Calculated properties

r²SCAN predicts that Hg4SeS3 (Pmn21) has an E_f of -0.2 eV/atom.